Task: estimate the HSE06 hybrid DFT result for a Be_C center in 4H-silicon carbide (4H polytype, charge -1, spin 1/2, on the quasi-cubic site of C, about Cs symmetry, nucleus: C with 4 Si at 1.86 to 1.90 Å, 3.19 Å from the atom with the most spin, mean of 2 alike).
Answer: principal ¹³C hyperfine coupling constant of smallest magnitude 1.22 MHz, A(¹³C) principal value (second largest in magnitude) 1.59 MHz, principal ¹³C hyperfine coupling constant of largest magnitude 6.80 MHz and core-polarization contribution to the ¹³C isotropic hyperfine coupling constant -1.47 MHz

Q: What does HSE06 hybrid DFT give for a Na_C center in carbon (space group Fd-3m) (charge 0, spin 3/2, about Td symmetry, nucleus: C with 3 C at 1.48 Å and 1 Na at 1.90 Å, with the most spin, mean of 4 alike)?
A: The principal ¹³C hyperfine coupling constant of smallest magnitude is 6.68 MHz, the A(¹³C) principal value (second largest in magnitude) is 6.68 MHz, the principal ¹³C hyperfine coupling constant of largest magnitude is 72.1 MHz and the core-polarization contribution to the ¹³C isotropic hyperfine coupling constant is -25.9 MHz.